First-principles data

Q: What does DFT (PBE) give for hexagonal MoP?
A: The formation energy is -0.67 eV/atom.

Q: What does SevenNet-l3i5 (machine-learned potential) give for GeSiO4 (P2_1/c)?
A: The formation energy is -2.09 eV/atom.

Q: What does PW91 give for BaAl2ZrO6 (P4/mmm)?
A: The formation energy is -3.11 eV/atom.

Task: estimate the r2SCAN meta-GGA result for RhNiAl2 (P4/mmm) (remark: doubtful: it includes the strain energy of another functional's geometry).
Answer: formation energy -0.88 eV/atom

Q: What does SevenNet-l3i5 (machine-learned potential) give for Pb3HfTi2O9 (Pmm2)?
A: The formation energy is -2.40 eV/atom.

Task: estimate the DFT (PBE) result for InGa5P3As3 (Pm) (remark: doubtful: it includes the strain energy of another functional's geometry).
Answer: formation energy -0.33 eV/atom

Q: What does revTPSS give for Sn2ZrTiO6 (P4mm)?
A: The formation energy is -2.39 eV/atom.

Task: estimate the r2SCAN meta-GGA result for SnAs2Se4 (I-4m2).
Answer: formation energy -0.05 eV/atom

Task: estimate the PET-MAD-S 1.6 (machine-learned potential) result for a sheet of Zr2N2ClBr.
Answer: formation energy -2.07 eV/atom

Q: What does r2SCAN+rVV10 give for Au6STeCl2 (C2) (remark: doubtful: it includes the strain energy of another functional's geometry)?
A: The formation energy is 0.06 eV/atom.

Task: estimate the r2SCAN meta-GGA result for Hf5NbN6 (C2/m).
Answer: formation energy -1.88 eV/atom

Q: What does DFT (PBE) give for Sn3Si5 (P3m1)?
A: The formation energy is 0.18 eV/atom.

Q: What does DFT-LDA give for rock-salt InN (relaxed from Cmcm)?
A: The formation energy is -0.20 eV/atom.
As measured, InN (P63mc) has a formation enthalpy of -0.104 eV/atom (298 K).

Task: estimate the PET-MAD-S 1.6 (machine-learned potential) result for Li2MgPb (P6_3/mmc).
Answer: formation energy -0.31 eV/atom

Task: estimate the PET-MAD-S 1.6 (machine-learned potential) result for Mg5Zn3S4Se4 (Cm).
Answer: formation energy -1.31 eV/atom

Q: What does revTPSS give for Mn4N (Pm-3m) (remark: doubtful: it includes the strain energy of another functional's geometry)?
A: The formation energy is -0.17 eV/atom.
Measurements on Mn4N (Pm-3m) find a formation enthalpy of -30.3 kcal/mol (298 K).

Q: What does PBEsol+D3(BJ) give for BaZnC2O6 (R-3m)?
A: The formation energy is -1.94 eV/atom.

Q: What does DFT (PBE) give for CaCo2Ge2 (I4/mmm)?
A: The formation energy is -0.45 eV/atom.

Q: What does PBE+D3(BJ) give for Ta2VMoS8 (Pmm2)?
A: The formation energy is -1.06 eV/atom.

Task: estimate the DFT (PBEsol) result for AuPd3In4 (P3m1).
Answer: formation energy -0.18 eV/atom

Task: estimate the DFT (PBE) result for Si2CGe (Cm) (remark: doubtful: it includes the strain energy of another functional's geometry).
Answer: formation energy 0.22 eV/atom

Task: estimate the DFT-LDA result for InGaSe2 (P-3m1) (remark: doubtful: it includes the strain energy of another functional's geometry).
Answer: formation energy -0.49 eV/atom

Task: estimate the r2SCAN meta-GGA result for NbSTe (R3m).
Answer: formation energy -0.86 eV/atom

Q: What does DFT (PBEsol) give for Ge2SbGaSe5 (P3m1) (remark: doubtful: it includes the strain energy of another functional's geometry)?
A: The formation energy is -0.30 eV/atom.

Task: estimate the DFT-LDA result for TaPtS2Se2 (C2/m).
Answer: formation energy -0.64 eV/atom

Task: estimate the rev-vdW-DF2 result for GeSi2C2Sn (P3m1).
Answer: formation energy 0.07 eV/atom

Task: estimate the DFT (PBE) result for Nb5Al2C3 (R-3m).
Answer: formation energy -0.61 eV/atom

Task: estimate the DFT (PBE) result for SiSn (I-4m2).
Answer: formation energy 0.44 eV/atom

Q: What does DFT (PBE) give for Pb2TiZrO6 (P4/mcc) (remark: doubtful: it includes the strain energy of another functional's geometry)?
A: The formation energy is -2.34 eV/atom.

Task: estimate the DFT-LDA result for Pb2Cr2Te5 (P-3m1) (remark: doubtful: it includes the strain energy of another functional's geometry).
Answer: formation energy 0.00 eV/atom

Q: What does DFT (PBEsol) give for Au4AgPdSn2 (R3m)?
A: The formation energy is -0.13 eV/atom.

Task: estimate the r2SCAN+rVV10 result for GaBAsBi (R3m).
Answer: formation energy 0.24 eV/atom